Simulation summary

crystal  space group  theory  remark  result
Ba2DyCu2CoO7  Ima2  r2SCAN  -  area-weighted mean surface energy from the Wulff construction 0.98 J/m2; largest {hkl} Wulff area fraction 42 %; flatness of the Wulff polyhedron 1.01; elongation of the equilibrium crystal shape 1.02; equilibrium morphology sphericity 0.95; E_f of a 5 nm nanoparticle -2.070 eV/atom
ilmenite zinc tin trioxide  -  r2SCAN+rVV10  -  area-weighted mean surface energy from the Wulff construction 1.25 J/m2; largest {hkl} Wulff area fraction 27 %; flatness of the Wulff polyhedron 2.077; elongation of the equilibrium crystal shape 1; equilibrium morphology sphericity 0.87; E_f of a 5 nm nanoparticle -1.670 eV/atom
layered perovskite K2SrTa2O7  -  r2SCAN  -  area-weighted mean surface energy from the Wulff construction 0.499 J/m2; largest {hkl} Wulff area fraction 66 %; flatness of the Wulff polyhedron 3.66; elongation of the equilibrium crystal shape 1; equilibrium morphology sphericity 0.69; E_f of a 5 nm nanoparticle -2.929 eV/atom
Ti2Sn  I4/mcm  PBEsol  with most of the surface rearranged  area-weighted mean surface energy from the Wulff construction 1.374 J/m2; largest {hkl} Wulff area fraction 40 %; flatness of the Wulff polyhedron 1.24; elongation of the equilibrium crystal shape 1; equilibrium morphology sphericity 0.96; E_f of a 5 nm nanoparticle 0.019 eV/atom
orthorhombic tungsten(IV) telluride  -  optB86b-vdW  -  area-weighted mean surface energy from the Wulff construction 0.40 J/m2; largest {hkl} Wulff area fraction 63 %; flatness of the Wulff polyhedron 3.63; elongation of the equilibrium crystal shape 1.1; equilibrium morphology sphericity 0.70; E_f of a 5 nm nanoparticle 0.036 eV/atom
WRu3Si2  P21/m  r2SCAN  -  area-weighted mean surface energy from the Wulff construction 2.239 J/m2; largest {hkl} Wulff area fraction 33 %; flatness of the Wulff polyhedron 1.1; elongation of the equilibrium crystal shape 1.05; equilibrium morphology sphericity 0.92; E_f of a 5 nm nanoparticle -0.094 eV/atom
MnNi4Al3  Im-3m  r2SCAN  -  area-weighted mean surface energy from the Wulff construction 1.81 J/m2; flatness of the Wulff polyhedron 1; elongation of the equilibrium crystal shape 1; E_f of a 5 nm nanoparticle -0.389 eV/atom
PdTe5  P-3m1  r2SCAN  -  area-weighted mean surface energy from the Wulff construction 0.15 J/m2; largest {hkl} Wulff area fraction 49 %; flatness of the Wulff polyhedron 1.356; elongation of the equilibrium crystal shape 1; equilibrium morphology sphericity 0.89; E_f of a 5 nm nanoparticle -0.063 eV/atom